We ran ωB97X-D3(BJ) on the transition state of the gas-phase protolysis Si(CH3)4 + HCl → SiCl(CH3)3 + CH4 (singlet path) and found that its breaking silicon–carbon bond distance is 2.21 Å, its Mayer bond order (MBO) of the Si–C bond being broken is 0.52, its breaking hydrogen–chlorine bond distance is 1.84 Å, its Mayer bond order (MBO) of the H–Cl bond being broken is 0.30, its Si···Cl separation in the nascent bond is 2.80 Å and its Mayer bond index for the forming Si-Cl bond is 0.33. We ran B3LYP-D4/C-PCM on the second transition state in the aqueous cleavage of the Si-C bond of Si(CH2SiH3)(OH)2-CH2SiH3 (a cluster model of SiC or SiCO) by HF2⁻ (3 further explicit waters, etchant at 1 mol/L, associative path; at this point: Si-C breaks and 3 H transfers) and found that its r(Si–C_leaving) is 2.791 Å and its imaginary frequency magnitude is 288 cm-1. When the exit-channel complex of the gas-phase In(CH3)3 + SiH2I2 → In(CH3)2I + SiH2ICH3 ligand exchange (spin-zero state) is calculated with ωB97X-D3(BJ), the Si–C distance (bond formed in the reaction) is 1.85 Å and the Mayer bond order of the Si–C bond formed in the reaction is 1.15. We ran ωB97X-D3(BJ) on the transition state of the gas-phase ligand exchange Si(CH3)3(N(CH3)2) + Si2H6 → SiH(CH3)2(N(CH3)2) + CH3SiH2SiH3 (singlet path) and found that its Si···C separation in the nascent bond is 2.12 Å and its Mayer bond index for the forming Si-C bond is 0.64. We ran ωB97X-D3(BJ) on gaseous SiMe3 (name: trimethylsilyl radical) and found that its Si(center)–C(ligand) distance is 1.880 Å and its C–Si–C angle is 110 deg. When gaseous SiMe2F⁺ (singlet, cation of: fluorodimethylsilicon) is calculated with ωB97X-D3(BJ), the Si(center)–C(ligand) distance is 1.810 Å, the r(Si-F) is 1.557 Å, the C–Si–C angle is 130 deg and the C–Si–F angle is 115 deg. We ran B3LYP-D4/C-PCM on the solute SiF3-CH2SiH3 in liquid H2O (unreacted, with the bond to be attacked shown as a dash) and found that its r(Si–C_leaving) is 1.812 Å. When gaseous SiMe2F2 is calculated with PBE0-D3(BJ), the distance from the central Si to the ligand C atom is 1.844 Å, the distance from the central Si to the ligand F atom is 1.597 Å, the IAO charge on the central Si is 1.73 e and the QTAIM atomic charge q(Si) at the central atom is 3.10 e. When the reactant complex of the gas-phase reaction Al(CH3CH(CH3)O)(CH3)2 + cyclo[CH2SiH2CH2SiH2] → Al(CH2SiH2CH2SiH2CH3)(CH3CH(CH3)O)(CH3) (singlet; second reactant: a molecular model of a carbosilane ring of two Si; surface modeled: a low-k organosilicate) is calculated with ωB97X-D3(BJ), the Si–C distance (bond formed in the reaction) is 3.92 Å and the Mayer bond order of the Si–C bond formed in the reaction is 0.00. When the gas-phase ligand-exchange pathway from SiCl(CH3)3 + SiH3N(CH3)2 to SiCl(CH3)2(N(CH3)2) + SiH3CH3 is calculated with ωB97X-D3(BJ), the internuclear separation of the reacting Si–C bond in the first reactant is 1.86 Å, the Si–C Mayer bond order in the first reactant (reacting bond) is 1.15, the first reactant's Hirshfeld charge on silicon is 0.39 e, the R_Si–N (reacting bond in reactant 2) is 1.72 Å, the BO_Mayer(Si–N) of the reacting bond in reactant 2 is 1.11 and the q(Si) (Hirshfeld, second reactant) is 0.34 e. We ran ωB97X-D3(BJ) on gaseous SiPhCl3⁻ (doublet, anion of: trichloro(phenyl)silane) and found that its Si(center)–C(ligand) distance is 1.901 Å, its shortest Si–Cl bond length (central atom to ligand) is 2.118 Å, its maximum Si–Cl distance (central atom to ligand) is 2.270 Å, its smallest angle between Si–C and Si–Cl bonds at the same Si atom is 97 deg, its widest C–Si–Cl angle is 104 deg and its smallest Cl–Si–Cl valence angle is 96 deg. When gaseous Si(CH2SiMe3)F3⁻ (doublet, anion of: trifluoro(trimethylsilylmethyl)silane) is calculated with ωB97X-D3(BJ) (remark: the ion is at best metastable), the Si(center)–C(ligand) distance is 1.901 Å, the shortest Si–F bond length (central atom to ligand) is 1.651 Å, the maximum Si–F distance (central atom to ligand) is 1.711 Å, the smallest C-Si-F angle (at the central atom) is 95 degrees, the largest C-Si-F angle (at the central atom) is 107 degrees and the smallest F-Si-F angle (at the central atom) is 93 degrees. When the intermediate in the aqueous cleavage of the Si-C bond of Si(OSiH3)(OH)2-CH3 (a cluster model of a low-k organosilicate) by HF2⁻ (3 further explicit waters, etchant at 1 mol/L, associative path; at this point: adduct) is calculated with B3LYP-D4/C-PCM, the r(Si–C_leaving) is 1.863 Å, the new Si–F bond length is 1.724 Å and the angle θ between the newly formed bond and the bond to the leaving group (LG) is 96 deg. We ran ωB97X-D3(BJ) on the transition state of the gas-phase silylation Ni(CH2CHCH2)Cp + Si2H6 → Ni(SiH3)Cp + SiH3CH2CHCH2 (along the singlet reaction coordinate) and found that its Si···C separation in the nascent bond is 2.05 Å and its Mayer bond index for the forming Si-C bond is 0.68. We ran ωB97X-D3(BJ) on the gas-phase formation of SiCl3CH2CH3 and AlH(C2H5)2 from SiHCl3 and Al(C2H5)3 via ligand exchange and found that its length of the new silicon–carbon bond in the first reaction product is 1.84 Å, its Mayer bond order (MBO) of the newly formed Si–C bond in the first product is 1.13, its Hirshfeld stockholder charge on the first product's silicon atom is 0.36 e, its r_Al–H (new bond in product 2) is 1.60 Å, its MBO(Al–H) for the new bond in the second product is 0.95 and its Hirshfeld atomic charge of Al in the second reaction product is 0.54 e. We ran ωB97X-D3(BJ) on the gas-phase formation of SiHCl(CH3)2 and CH3SiH2SiH3 from SiCl(CH3)3 and Si2H6 via ligand exchange and found that its internuclear separation of the reacting Si–C bond in the first reactant is 1.86 Å, its Si–C Mayer bond order in the first reactant (reacting bond) is 1.15, its first reactant's Hirshfeld charge on silicon is 0.39 e, its R_Si–H (reacting bond in reactant 2) is 1.49 Å, its BO_Mayer(Si–H) of the reacting bond in reactant 2 is 0.95 and its Hirshfeld charge q(Si) at the reaction centre of the second reactant is 0.2 e. We ran ωB97X-D3(BJ) on gaseous Si(vinyl)Cl⁺ (doublet, cation of: chloro(vinyl)silicon) and found that its Si(center)–C(ligand) distance is 1.811 Å, its r(Si-Cl) is 1.967 Å and its C–Si–Cl angle is 120 deg. We ran B3LYP-D4/C-PCM on the intermediate in the aqueous cleavage of the Si-C bond of SiF3-CH3 (a cluster model of a low-k organosilicate) by HF (4 further explicit waters, etchant at 1 mol/L, associative path; at this point: adduct) and found that its r(Si–C_leaving) is 1.857 Å. We ran ωB97X-D3(BJ) on gaseous SiMeBr3 (name: tribromo(methyl)silane) and found that its r(Si-C) is 1.844 Å, its Si(center)–Br(ligand) distance is 2.197 Å, its smallest Br–Si–Br valence angle is 108 deg, its max. bond angle Br-Si-Br is 109 deg, its smallest angle between Si–Br and Si–C bonds at the same Si atom is 110 deg and its widest Br–Si–C angle is 111 deg. We ran ωB97X-D3(BJ) on gaseous SiEt(NMe2) (name: (dimethylamido)(ethyl)silicon) and found that its Si(center)–C(ligand) distance is 1.910 Å, its r(Si-N) is 1.715 Å and its C–Si–N angle is 102 deg. We ran ωB97X-D3(BJ) on the reactant complex of the gas-phase reaction HfCpCl3 + Si(NH2)(OSiH3)3 → Hf(NH2)Cl3 + Si(OSiH3)3(cyclo[CHCHCHCHCH]) (singlet; second reactant: a molecular model of an amino group on oxide; surface modeled: silicon oxynitride) and found that its Si–C distance (bond formed in the reaction) is 3.61 Å and its Mayer bond order of the Si–C bond formed in the reaction is 0.00. When the intermediate in the aqueous cleavage of the Si-C bond of Si(OH)3-C2H5 (a cluster model of a low-k film, as made or after a plasma) by HF (3 further explicit waters, etchant at 1 mol/L, associative path; at this point: adduct) is calculated with B3LYP-D4/C-PCM, the r(Si–C_leaving) is 1.884 Å, the new Si–F bond length is 1.787 Å and the angle θ between the newly formed bond and the bond to the leaving group (LG) is 91 deg. When the exit-channel complex of the gas-phase Al(CH3)3 + Si2H6 → AlH(CH3)2 + CH3SiH2SiH3 ligand exchange (spin-zero state) is calculated with ωB97X-D3(BJ), the Si–C distance (bond formed in the reaction) is 1.87 Å and the Mayer bond order of the Si–C bond formed in the reaction is 1.14. We ran B3LYP-D4/C-PCM on the intermediate in the aqueous cleavage of the Si-C bond of Si(OH)3-C≡CH (a cluster model of a low-k film, as made or after a plasma) by acid hydrolysis with H3O⁺ (3 further explicit waters, etchant at 1 mol/L, associative path; at this point: adduct) and found that its r(Si–C_leaving) is 1.896 Å. We ran B3LYP-D4/C-PCM on the intermediate in the aqueous cleavage of the Si-C bond of Si(OH)F2-CH2SiH3 (a cluster model of SiC or SiCO) by HF (3 further explicit waters, etchant at 1 mol/L, associative path; at this point: adduct) and found that its r(Si–C_leaving) is 1.860 Å. When the gas-phase formation of SiH(CH3)3 and CH3SiH2SiH3 from Si(CH3)4 and Si2H6 via ligand exchange is calculated with ωB97X-D3(BJ), the internuclear separation of the reacting Si–C bond in the first reactant is 1.88 Å, the Si–C Mayer bond order in the first reactant (reacting bond) is 1.12, the first reactant's Hirshfeld charge on silicon is 0.39 e, the R_Si–H (reacting bond in reactant 2) is 1.49 Å, the BO_Mayer(Si–H) of the reacting bond in reactant 2 is 0.95 and the Hirshfeld charge q(Si) at the reaction centre of the second reactant is 0.2 e. We ran PBE0-D3(BJ) on gaseous SiPh(NMe2)3 and found that its distance from the central Si to the ligand C atom is 1.875 Å, its distance from the central Si to the ligand N atom is 1.718 Å, its IAO charge on the central Si is 1.40 e and its QTAIM atomic charge q(Si) at the central atom is 3.09 e. We ran B3LYP-D4/C-PCM on the first transition state in the aqueous cleavage of the Si-C bond of Si(OH)3-CH2SiH3 (a cluster model of SiC or SiCO) by HF2⁻ (4 further explicit waters, etchant at 1 mol/L, associative path; at this point: Si-F forms) and found that its r(Si–C_leaving) is 1.853 Å, its imaginary frequency magnitude is 165 cm-1, its interatomic distance r(Si-F) for the developing bond is 2.296 Å and its angle between the incoming and leaving groups at the reaction center is 85 deg. We ran B3LYP-D4/C-PCM on the second transition state in the aqueous cleavage of the Si-C bond of Si(OH)3-C(SiH3)3 (a cluster model of SiC or SiCO) by HF2⁻ (3 further explicit waters, etchant at 1 mol/L, associative path; at this point: Si-C breaks) and found that its r(Si–C_leaving) is 3.027 Å and its imaginary frequency magnitude is 62 cm-1. We ran ωB97X-D3(BJ) on gaseous SiMeCl2 (name: dichloro(methyl)silicon) and found that its r(Si-C) is 1.865 Å, its Si(center)–Cl(ligand) distance is 2.055 Å, its C–Si–Cl angle is 109 deg and its Cl–Si–Cl angle is 108 deg. We ran ωB97X-D3(BJ) on the transition structure for formation of In(CH3)2Cl and SiH2ClCH3 via gas-phase ligand exchange of In(CH3)3 with SiH2Cl2 (along the singlet reaction coordinate) and found that its Si···C separation in the nascent bond is 2.06 Å and its Mayer bond index for the forming Si-C bond is 0.80. When the second transition state in the aqueous cleavage of the Si-C bond of SiF3-CH3 (a cluster model of a low-k organosilicate) by HF (3 further explicit waters, etchant at 1 mol/L, associative path; at this point: Si-O forms, Si-C breaks and 2 H transfers) is calculated with B3LYP-D4/C-PCM, the r(Si–C_leaving) is 2.028 Å, the imaginary frequency magnitude is 1007 cm-1, the interatomic distance r(Si-O) for the developing bond is 3.032 Å and the angle between the incoming and leaving groups at the reaction center is 59 deg.